DFT results

[HSE] CoAg₂Al₂ in R3m, (112̄0) facet, 7.0 Å slab (remark: doubtful: it includes the strain energy of another functional's geometry): surface energy = 0.99 J/m2
[HSE] AgTlO2 in R-3m, (10-10) surface, 9.9 Å film (remark: doubtful: it includes the strain energy of another functional's geometry): surface energy = 1.17 J/m2
[GGA-PBEsol] BeGeAs2 in I-42d, (110) surface, 7.6 Å film: surface energy = 0.94 J/m2
[r²SCAN] CuHfP₂ in P4/nmm, (101) facet, 9.9 Å slab: surface energy = 1.33 J/m2
[SevenNet-0 (machine-learned potential)] MgZrNi2 in Amm2, (010) surface, 5.0 Å film: surface energy = 1.63 J/m2
[BLYP] TaTi2O6 in P42/mnm, (001) surface, 13.4 Å film (remark: doubtful: it includes the strain energy of another functional's geometry): surface energy = 0.96 J/m2
[r²SCAN+D3(BJ)-ATM] CrB-type yttrium monosilicide in Cmcm, (001) facet, 22.8 Å slab: surface energy = 1.39 J/m2
[r²SCAN] MgCo₅Ga₄ in P4/mmm, (110) facet, 8.1 Å slab (remark: doubtful): surface energy = 1.45 J/m2
[PET-OMat-S+D3(BJ) (machine-learned potential)] RbCaCl3 in R3c, (11-20) surface, 11.3 Å film: surface energy = 0.36 J/m2
[AM05] Ca₃Pt₂Au in Cmmm, (100) facet, 4.9 Å slab (remark: doubtful: it includes the strain energy of another functional's geometry): surface energy = 0.82 J/m2
[SevenNet-0 (machine-learned potential)] EuCrO4 in I41/amd, (100) surface, 3.6 Å film: surface energy = 0.34 J/m2
[GGA-PBEsol] RaMg2S3 in Immm, (010) surface, 7.8 Å film: surface energy = 0.51 J/m2
[GGA-PBEsol] Mg₂Pb₃S₃Se₂ in R3m, (112̄0) facet, 8.1 Å slab (remark: doubtful: the cells may differ in a second way, such as a distortion that only some of them made, so their differences needn't come from the stated change): surface energy = 0.42 J/m2
[HSEsol] BaNiSb in P2₁3, (001) facet, 13.6 Å slab (remark: doubtful: it includes the strain energy of another functional's geometry): surface energy = 0.66 J/m2
[r²SCAN] Ti2TaNbC4 in P4mm, (110) surface, 6.6 Å film: surface energy = 1.66 J/m2
[r²SCAN] CrIr₂Rh in I4̄m2, (100) facet, 5.6 Å slab: surface energy = 2.77 J/m2
[GGA-PBEsol] Sr3Bi2O in Cmcm, (110) surface, 3.8 Å film: surface energy = 0.61 J/m2
[PET-OMAD-S (machine-learned potential)] Ca2Pd6Ge3 in P-62m, (10-10) surface, 6.3 Å film: surface energy = 1.06 J/m2
[HSE] Mn2PAs in Pmn21, (010) surface, 10.6 Å film (remark: doubtful: it includes the strain energy of another functional's geometry): surface energy = 0.64 J/m2
[EAM (force field)] Pt₃Ni₂Au in P4/mmm, (110) facet, 5.8 Å slab: surface energy = 2.05 J/m2
[r²SCAN] NbMo₆ in R3̄, (101̄0) facet, 3.4 Å slab: surface energy = 3.12 J/m2
[SevenNet-0 (machine-learned potential)] YPd₂Si₂ in I4/mmm, (100) facet, 6.1 Å slab: surface energy = 1.19 J/m2
[HISS] NaMg₂InSe₄ in I4̄2m, (100) facet, 9.4 Å slab (remark: doubtful: it includes the strain energy of another functional's geometry): surface energy = 0.63 J/m2
[GGA-PBEsol] Ta₄PtNi in P4/mcc, (101) facet, 7.8 Å slab: surface energy = 2.83 J/m2
[HSE] BaCrO4 in Cmcm, (001) surface, 11.9 Å film: surface energy = 0.23 J/m2
[PET-OMat-S (machine-learned potential)] Nb₃Mo₂Ru in Cmmm, (010) facet, 13.5 Å slab: surface energy = 2.42 J/m2
[GGA-PBEsol] La₅Ir₂Zn₅ in C2/m, (100) facet, 5.7 Å slab: surface energy = 1.02 J/m2
[N12] In5N2AsSb2 in Cm, (010) surface, 6.0 Å film (remark: doubtful: it includes the strain energy of another functional's geometry): surface energy = 0.40 J/m2
[WC] WC-type ruthenium monoboride, (112̄0) facet, 5.7 Å slab (remark: doubtful: it includes the strain energy of another functional's geometry): surface energy = 3.37 J/m2
[PET-OMAD-S (machine-learned potential)] CaMg₂Y₃ in P4/mmm, (110) facet, 5.3 Å slab: surface energy = 0.78 J/m2
[r²SCAN] HgSbAs in P3m1, (112̄0) facet, 4.0 Å slab: surface energy = 0.19 J/m2
[GGA-PBEsol] Ca₈Ga₂Si in C2/m, (110) facet, 9.9 Å slab: surface energy = 0.75 J/m2